SiO2/Si(111) stack, mean line of the regular Si atoms inside the Si in a stack by HSE06 ΔSCF (remark: one small model of the interface) -> Si 2p binding energy relative to the Si valence band maximum, calibrated to one measured line 99.15 eV
α-Si3N4 (P31c), oxygen-for-nitrogen substitution, Wyckoff 6c, CN = 3 (Si), d_avg = 1.73 Å by DD-RSH-CAM -> nearest-neighbour distance dNN of O (neighbour: Si), charge +1 1.77 Å, O displacement from the ideal lattice site, charge state +1 0.02 Å, nearest-neighbour distance dNN of O (neighbour: Si), charge -1 1.63 Å, O displacement from the ideal lattice site, charge state -1 0.22 Å
SiCl2N(C(CH3)(NCH3))(CH3) adsorbed on Sc/Si-terminated ScSi(010) (axes c < a < b) by rev-vdW-DF2 (remark: this method missed its lab check) -> formation energy relative to CH4(g), NH3(g), SiH4(g), HCl(g) and H2(g) -0.43 eV
single-layer Ga2Se3 with an α-In2Se3-type structure, at -1% biaxial strain, in a form with sixfold metals and the middle anion moved towards a lower metal, on the polar form's lattice by r²SCAN (remark: not checked against measurements) -> relative energy (polar phase set to zero) 0.87 meV per 5-atom cell
amorphous In-Ga-Zn-O (In:Ga:Zn = 1:1:4), Ga atom (bonded to 4 O; 2.84 Å from the defect) at an O vacancy (charge +2; the missing O was bonded to 1 In, 1 Ga and 1 Zn; nearest metals In at 2.2 Å, Zn at 2.3 Å, Ga at 2.8 Å, Zn at 3.1 Å and Zn at 3.4 Å) by LAK on r2SCAN geometries (remark: such values missed their lab check; a learned potential made the glass) -> ⁷¹Ga quadrupolar coupling constant C_Q 24.6 MHz
V_O with added S near the a-SiO2/a-InGaZnO4 interface (model 2), 3.2 angstroms inside the InGaZnO4 (amorphous) from interface 1 by HISS (remark: one site in one model; a nearby site is lower; a lower state of another sort isn't counted; a lower structure may be missing; not checked against measurements) -> S binding energy with EF at the valence band edge of a-InGaZnO4 (free-atom reference, positive = bound) -0.49 eV, binding energy with respect to atomic S (positive = exothermic binding) at EF = EV + Eg/2 of amorphous InGaZnO4 3.06 eV
gas-phase dissociative ionization e⁻ + ZnH(OiPr) → Zn(OiPr)⁺ + H + 2 e⁻ by B2GP-PLYP-D3(BJ)//ωB97X-D3(BJ) (remark: not checked against measurements) -> Eth (thermochemical, 0 K) 11.40 eV
clean C54-TiSi2(001), C atom (in C4F3; bonded to F and 2 C) of reacted hexafluorobutadiene (split into C4F3 (on Si and Ti) and 3 × F (on Ti)), adsorbed at an areal density of 0.64/nm² by RPBE ΔSCF on r2SCAN+rVV10 geometries (remark: its lab check passed, but had no case like this; the thin slab distorts; the surface is metastable, as it has a lower form; other products may be lower) -> C 1s XPS peak position on a Fermi-referenced binding-energy scale calibrated with one measured line 286.00 eV
breaking of the Si–O bond in the SiO2 model compound SiF3-OSi(OH)3 by HF combined with HCl under aqueous conditions, associative reaction path, 1 M etchant as a preformed complex, 3 added explicit waters by ωB97M-V/C-PCM//B3LYP-D4 (remark: this method missed its lab check) -> Gibbs energy change ΔG for forming the prereaction complex from the separated reactants at 25 °C 16.9 kJ/mol, ΔG_TS1 referenced to the separate reactants (Si–F bond making and H transfer, T = 25 °C) 36.3 kJ/mol, relative free energy ΔG of the adduct IM1 at 25 °C (separated reactants taken as zero) 27.1 kJ/mol, ΔG(separated reactants → TS2) for Si–O bond formation with transfer of H at 25 °C 41.5 kJ/mol, relative free energy at 25 °C of the adduct formed as the second intermediate, with the sum of the isolated reactants set to zero 35.2 kJ/mol, ΔG(INT3, adduct) vs. separated reactants at 25 °C 25.6 kJ/mol
non-crystalline In-Ga oxide of metal composition In:Ga = 3:1, In atom (with a share of the trapped electrons; neighbours O at 2.10, 2.14, 2.19, 2.21 and 2.32 Å; nearest metal In at 3.00 Å; 2.23 Å from the defect) at an O vacancy (charge 0; the missing O was bonded to 3 In; nearest metals In at 1.8 Å, In at 2.2 Å, In at 2.3 Å, In at 2.8 Å and Ga at 3.8 Å) by r2SCAN ΔSCF (remark: not checked against measurements; a learned potential made the glass) -> In 3d core-level binding energy shift relative to the In average in the defect-free film -0.31 eV
single Mg adatom on a free-standing pristine GaSe monolayer, at its most stable site by r2SCAN+rVV10 -> distance from the sheet's mid-plane 1.75 Å, q_Bader(Mg) 1.61 e, μ_Mg (Hirshfeld) 0.00 μ_B, net spin moment 0 μ_B, shortest Mg–Se interatomic distance 2.44 Å, shortest Mg–Ga interatomic distance 2.66 Å
α-Al2O3 (R-3c), cobalt in an interstitial position by DD-RSH-CAM (remark: this charge state isn't settled) -> nearest-neighbour distance dNN of Co (neighbour: O), charge +3 1.86 Å, nearest-neighbour distance dNN of Co (neighbour: O), charge +2 1.98 Å, nearest-neighbour distance dNN of Co (neighbour: O), charge +1 2.03 Å, nearest-neighbour distance dNN of Co (neighbour: O), charge -2 2.01 Å